DFT results

α-Ga2O3 (R-3c) doped with Ce on 1.56% of the Ga sites (6.5×10²⁰ cm⁻³) (periodic array of neutral dopants, at the undoped r2SCAN lattice, no spin-orbit coupling) was studied in LAK on r2SCAN geometries (remark: not checked against measurements; dopant states pin the Fermi level, so the carrier count is an estimate), where its mean energy of the lowest minority-spin Ce f level in the conduction band (above the valence band edge) equals 6.45 eV, its bottom of the lowest minority-spin Ce f level in the conduction band (above the valence band edge) equals 6.26 eV, its top of the lowest minority-spin Ce f level in the conduction band (above the valence band edge) equals 6.60 eV, its filling of the lowest minority-spin Ce f level in the conduction band equals 0.0 % and its share on Ce of the lowest minority-spin Ce f level in the conduction band equals 82 %.